Simulation summary

crystal & functional & remark & activation energy for adatom hopping along the easiest direction [eV] & surface exchange barrier [eV] \\
\hline
a single Cu adatom on Cu(111) with Mo in a quarter of its top layer & RPBE & not checked against measurements; the added element's arrangement is assumed & 0.131 & 0.491 \\